Simulation summary

the insertion of SiHF into H3Si-OH was studied in CCSD(T) (Psi4, basis: cc-pV(T+d)Z), where its E(TS) − E(separated reactants) for insertion equals -9.77 kJ mol⁻¹.
the SiH(SiH3) + H3Si–OSiH3 insertion reaction was studied in CCSD(T) (PySCF, jul-cc-pV(D+d)Z), where its E(TS) − E(separated reactants) for insertion equals -25.83 kJ mol⁻¹.